Simulation summary

Q: What does CCSD(T)//ωB97X-D3(BJ) give for gaseous TiCl3I (name: trichloroiodotitanium) (remark: not checked against measurements)?
A: The IE_ad is 9.76 eV.

Q: What does PBE0-D3(BJ)//ωB97X-D3(BJ) give for gaseous Sn(NH2)3 (name: triamidotin) (remark: not checked against measurements; a structure keeps a stray imaginary mode)?
A: The IE_ad is 6.61 eV.

Q: What does ωB97M-V//ωB97X-D3(BJ) give for gaseous HOCO2 (remark: not checked against measurements; a structure keeps a stray imaginary mode)?
A: The adiabatic ionization potential with rearrangement of the cation is 11.32 eV.

Task: estimate the PBE0-D3(BJ)//ωB97X-D3(BJ) result for gaseous CoOI2 (name: diiodooxocobalt) (remark: not checked against measurements; a ground state's spin is unsure; an electronic state is unsure).
Answer: adiabatic ionization potential with rearrangement of the cation 8.38 eV and AEA 4.43 eV

Q: What does CCSD(T)//ωB97X-D3(BJ) give for gaseous CrO2H2 (name: dihydridodioxochromium) (remark: not checked against measurements; a large triples correction; spin-contaminated)?
A: The adiabatic ionization potential with rearrangement of the cation is 8.27 eV.

Task: estimate the ωB97M-V//ωB97X-D3(BJ) result for gaseous TaF4(thf) (name: tetrafluoro(tetrahydrofuran)tantalum) (remark: not checked against measurements).
Answer: IE_ad 6.04 eV

Task: estimate the r²SCAN-D4//ωB97X-D3(BJ) result for gaseous TeCl(OiPr) (name: chloro(isopropoxo)tellurium) (remark: not checked against measurements; the ion is at best metastable).
Answer: IE_ad 7.93 eV

Q: What does ωB97M-V//ωB97X-D3(BJ) give for gaseous Ni(allyl)2 (name: bis(allyl)nickel) (remark: not checked against measurements; the double hybrid and the other functionals disagree)?
A: The IE_ad is 7.31 eV.

Q: What does ωB97M-V//ωB97X-D3(BJ) give for gaseous NHMe (name: methylaminyl radical) (remark: not checked against measurements)?
A: The adiabatic ionization potential with rearrangement of the cation is 5.94 eV, the EA_v is 0.25 eV and the anion VDE is 0.43 eV.

Q: What does ωB97M-V//ωB97X-D3(BJ) give for gaseous RuO (name: ruthenium monoxide) (remark: not checked against measurements; a ground state's spin is unsure)?
A: The IE_ad is 8.33 eV.

Task: estimate the B2GP-PLYP-D3(BJ)//ωB97X-D3(BJ) result for gaseous CFClI2 (name: chlorofluorodiiodomethane) (remark: not checked against measurements).
Answer: adiabatic ionization potential with rearrangement of the cation 9.26 eV, EA_v 0.88 eV, AEA 1.72 eV and anion VDE 2.59 eV

Task: estimate the ωB97M-V//ωB97X-D3(BJ) result for gaseous Ta(CF3)Cl3 (name: trichloro(trifluoromethyl)tantalum) (remark: not checked against measurements).
Answer: adiabatic ionization potential with rearrangement of the cation 6.78 eV

Task: estimate the ωB97M-V//ωB97X-D3(BJ) result for gaseous CF3CF2CHF2 (name: 1,1,1,2,2,3,3-heptafluoropropane).
Answer: IE_ad 11.73 eV

Q: What does CCSD(T)//ωB97X-D3(BJ) give for gaseous RuO2H (name: hydridodioxoruthenium) (remark: not checked against measurements)?
A: The adiabatic ionization potential with rearrangement of the cation is 9.18 eV, the EA_v is 2.55 eV, the AEA is 2.89 eV and the anion VDE is 2.84 eV.

Task: estimate the ωB97M-V//ωB97X-D3(BJ) result for gaseous SnMe(iPr) (name: isopropyl(methyl)tin) (remark: not checked against measurements).
Answer: IE_ad 7.30 eV

Q: What does B2GP-PLYP-D3(BJ)//ωB97X-D3(BJ) give for gaseous BaI (name: barium monoiodide) (remark: not checked against measurements; the ion may have a lower form; the neutral has a lower form)?
A: The IE_ad is 5.03 eV.

Q: What does B2GP-PLYP-D3(BJ)//ωB97X-D3(BJ) give for gaseous Ni(EtCp) (name: (ethylcyclopentadienyl)nickel) (remark: this method's mean absolute error is over its lab check's limit; a ground state's spin is unsure)?
A: The IE_ad is 7.18 eV.

Q: What does PBE0-D3(BJ)//ωB97X-D3(BJ) give for gaseous ZnMe(tBu) (name: (tert-butyl)(methyl)zinc) (remark: not checked against measurements)?
A: The IE_ad is 7.56 eV.

Task: estimate the B2GP-PLYP-D3(BJ)//ωB97X-D3(BJ) result for gaseous CClBr2 (name: dibromochloromethyl radical).
Answer: IE_ad 7.82 eV

Task: estimate the B2GP-PLYP-D3(BJ)//ωB97X-D3(BJ) result for gaseous NbI5 (name: niobium pentaiodide) (remark: not checked against measurements).
Answer: adiabatic ionization potential with rearrangement of the cation 7.99 eV and AEA 3.17 eV

Q: What does ωB97M-V//ωB97X-D3(BJ) give for gaseous GaH2(C2H4) (name: (ethylene)dihydridogallium) (remark: not checked against measurements)?
A: The IE_ad is 6.51 eV.

Q: What does CCSD(T)//ωB97X-D3(BJ) give for gaseous CClBr3 (name: tribromochloromethane) (remark: not checked against measurements; the ion is at best metastable)?
A: The adiabatic ionization potential with rearrangement of the cation is 10.21 eV.

Task: estimate the B2GP-PLYP-D3(BJ)//ωB97X-D3(BJ) result for gaseous RhCl(NH2) (name: amidochlororhodium) (remark: not checked against measurements; a ground state's spin is unsure).
Answer: IE_ad 8.84 eV and AEA 2.41 eV

Task: estimate the B2GP-PLYP-D3(BJ)//ωB97X-D3(BJ) result for gaseous NH2F (name: fluoroamine) (remark: not checked against measurements).
Answer: IE_ad 10.33 eV, EA_ad (anion is a loosely bound fragment complex) 1.37 eV and vertical detachment energy of the anion (weakly bound fragments) 4.19 eV

Q: What does B2GP-PLYP-D3(BJ)//ωB97X-D3(BJ) give for gaseous AsFBr2 (name: dibromofluoroarsine) (remark: not checked against measurements)?
A: The IE_ad is 10.25 eV, the EA_v is 0.28 eV, the AEA is 1.83 eV and the anion VDE is 3.73 eV.

Task: estimate the PBE0-D3(BJ)//ωB97X-D3(BJ) result for gaseous GaF2I (name: difluoroiodogallium) (remark: not checked against measurements).
Answer: IE_ad 10.33 eV and AEA 1.97 eV

Task: estimate the B2GP-PLYP-D3(BJ)//ωB97X-D3(BJ) result for gaseous RuOBr (name: bromooxoruthenium) (remark: not checked against measurements; a ground state's spin is unsure).
Answer: IE_ad 8.69 eV and AEA 2.42 eV

Q: What does r²SCAN-D4//ωB97X-D3(BJ) give for gaseous BMe2Br (name: bromodimethylborane)?
A: The IE_ad is 9.77 eV.

Q: What does ωB97M-V//ωB97X-D3(BJ) give for gaseous TaF4(NHtBu) (name: (tert-butylamido)tetrafluorotantalum) (remark: not checked against measurements; the ion is at best metastable)?
A: The IE_ad is 9.10 eV.

Q: What does ωB97M-V//ωB97X-D3(BJ) give for gaseous InH2(OMe2) (name: (dimethyl ether)dihydridoindium) (remark: not checked against measurements)?
A: The IE_ad is 5.53 eV.

Task: estimate the B2GP-PLYP-D3(BJ)//ωB97X-D3(BJ) result for gaseous RhI4 (name: rhodium tetraiodide) (remark: not checked against measurements; a ground state's spin is unsure).
Answer: adiabatic ionization potential with rearrangement of the cation 9.03 eV and AEA 3.88 eV

Q: What does r²SCAN-D4//ωB97X-D3(BJ) give for gaseous TiCl3(OiPr) (name: trichloro(isopropoxo)titanium) (remark: not checked against measurements; the ion is at best metastable)?
A: The IE_ad is 9.86 eV.